Simulation summary

Formula & Space group & Theory & Remark & Highest zone-center phonon [cm-1] \\
\hline
SrHfSb2Te2 & P4mm & GGA-PBEsol & without LO-TO splitting & 154 \\